NiCo8 (I4/mmm), neutral Ni_Co defect (next to 10 Co and 2 Ni), 27-atom supercell, Co-rich conditions / hybrid DFT (HSE06) (remark: doubtful: it includes the strain energy of another functional's geometry) / formation energy 0.8 eV
In3Cu2Au3Pd (10-10) (P-62m), 13.2 Å thick layer / DFT (r2SCAN) / average nearest-neighbor distance 2.704 Å / distance between the top and bottom atomic planes of the slab 11.31 Å / minimum atomic pair distance r_min 2.663 Å
YbZnSn (P63mc), (10-10) surface, 4.0 Å film / DFT-PBEsol (remark: doubtful) / D(E) averaged from about 0.2 eV below to about 0.2 eV above E_F 1.986 states/eV per atom
Zn4Mg5 (100) (I4/mmm), 8.7 Å thick layer / DFT (LDA) (remark: doubtful: it includes the strain energy of another functional's geometry) / surface energy γ 0.8 J/m^2
Hf4Sb2AsP (P-3m1), (11-20) surface, 9.5 Å film / DFT-PBEsol / work function Φ 4.1 eV
TlO4Br (Pnma), (001) surface, 11.4 Å film / r2SCAN+rVV10 / ionization potential 7.8 eV
MAX-phase GaTi2N / DFT (LDA) / D(E) averaged from about 0.4 eV below to about 0.4 eV above E_F 0.437 states/eV per atom
Pt2Pd7 (P-31m), neutral Pt vacancy, 27-atom cell / HLE17 / D(E) averaged from about 0.4 eV below to about 0.4 eV above E_F 1.709 states/eV per atom